Within rev-vdW-DF2, the reaction IrCp(CO)2(g) + 15/2 H2(g) → Ir(s) + 2 CO(g) + 5 CH4(g) (remark: this method missed its lab check, putting depositions too far uphill) is found to have an electronic energy of reaction of -4.83 eV, a free energy of reaction, ΔG_r, at 200 °C and a partial pressure of 1 bar for each gas of -3.31 eV, a free energy of reaction, ΔG_r, at 300 °C and a partial pressure of 1 bar for each gas of -3.21 eV and a free energy of reaction, ΔG_r, at 400 °C and a partial pressure of 1 bar for each gas of -3.08 eV. Within DD-PBE0 on HSE06 geometries, an oxygen divacancy (V_O–V_O) in OZn (charge +1, spin 1/2, about C1 symmetry, nucleus: Zn with 3 O at 1.93 Å, 3.3 Å from the atom with the most spin) (remark: this charge is never the stable one; the isotropic part lacks core polarization) is found to have an isotropic hyperfine coupling constant of ⁶⁷Zn of 65.4 MHz and an axial component (A∥ − A_iso)/2 of the ⁶⁷Zn hyperfine tensor of 5.63 MHz. model 2 of an O vacancy with added 2 H near the a-SiO2/a-InGaZnO4 interface (2.3 Å from interface 1 on the amorphous InGaZnO4 side) was studied in DFT (r2SCAN) (remark: one site in one model; not checked against measurements), where its E_b relative to 2 free H atoms (positive if bound), at fixed charge q = +1 equals 5.33 eV. Within rev-vdW-DF2//r2SCAN+rVV10, the reaction [C2H3O2]* + HfCl4 → Cl* + [C2H3O2]HfCl3* at a full inhibitor layer of acetic acid (bound by AcOH + OH* → C2H3O2* + H2O; 5.7 per nm²) on wurtzite-structure (B4) CoO(0001) with 5.7 bridging OH per nm², standing in for the native oxide of cobalt (1.40 nm² surface unit cell) (remark: not checked against measurements; in the adsorbed product the ligand only bridges to the surface; this method nearly closes the oxide's gap) is found to have a ΔE, separated reactants → adsorbed products of -1.16 eV. An H atom (neighbours Zn at 1.77 Å (which has 4 O), Ga at 2.09 Å (4 O); nearest O at 2.22 and 2.26 Å) with the most spin in its sphere at interstitial H (charge 0; as H on metal; nearest metals Zn at 1.8 Å, Ga at 2.1 Å, Ga at 2.4 Å, Ga at 2.6 Å and Ga at 3.3 Å) in a-InGaZnO4 obtained at a quenching rate of 3 K ps⁻¹ was studied in DFT (r2SCAN) (remark: a learned potential made the glass; the structure isn't a minimum in HSE06; this form is never the stable one in HSE06), where its ¹H isotropic hyperfine parameter a equals 971 MHz, its smallest-magnitude eigenvalue of the ¹H hyperfine matrix equals 968 MHz, its A_mid(¹H) (hyperfine principal value of intermediate magnitude) equals 970 MHz and its principal ¹H hyperfine coupling constant of greatest magnitude equals 973 MHz. Within RPBE//r2SCAN+rVV10, the reaction Cu* + HCl(g) + NH3(g) → CuCl(NH3)(g) + 0.5 H2(g) at the added Cu atom (originally bonded to 3 Cu) on Cu(111) with an adatom (1.37 nm² cell) (remark: not checked against measurements) is found to have an overall reaction energy per atom removed of -0.78 eV. Within PBEsol ΔSCF on r2SCAN+rVV10 geometries, a surface Al atom (bonded to 5 O; 1.9 Å below the adsorbate-free surface's top heavy atom) beside intact adsorbed AlMe2(OiPr) on amorphous Al2O3 with 7.2 OH per nm² (coverage 0.90 per nm²) (remark: its lab check passed, but had no case like this; one small patch, and a learned potential made the glass; the surface is metastable, as it has a lower form; a bond of the surface opens) is found to have an Al 2p3/2 relative binding energy (substrate line set to zero) of 0.64 eV. Within ωB97M-V/SMD//B3LYP-D4 with 12 explicit outer waters, [La(OH)(H2O)7]2+ = [La(OH)2(H2O)6]+ + H+ (aqueous) (remark: this method missed its lab check; the method's mean absolute error on like measurements is 1.6 log units) is found to have a negative base-10 logarithm of the acid dissociation constant at 25 °C of 9.7 and a standard molar Gibbs energy of reaction at 25 °C of 55.6 kJ/mol. Within CCSD(T)//ωB97X-D3(BJ), the gas-phase dissociative electron attachment e⁻ + ZnH(OiPr) → ZnH⁻ + OiPr (remark: not checked against measurements) is found to have a thermodynamic threshold energy at 0 K of 3.21 eV. Off-center H_Si in Ni2Si (Pnma) was studied in LAK + defect scattering theory (remark: not checked against measurements), where its orientationally averaged specific residual resistivity (dilute limit) equals 15.3 μΩ cm per at.%. the reaction CH2NH2* → CH2NH* + H* on Mo/N-terminated β-Mo2N(001) was studied in harmonic transition-state theory on rev-vdW-DF2 (remark: this method missed its lab check on barriers; the program warned about an electronic state), where its log₁₀ of the forward rate constant k_f (s⁻¹) at 200 °C equals 3.9, its log₁₀ of the forward rate constant k_f (s⁻¹) at 300 °C equals 5.5 and its log₁₀ of the forward rate constant k_f (s⁻¹) at 400 °C equals 6.6. Within PBE0-D3(BJ)//ωB97X-D3(BJ), the gas-phase dissociation YH(vinyl)2 → YH(vinyl) + C2H3 (remark: not checked against measurements) is found to have a bond dissociation energy at 0 K of 3.40 eV.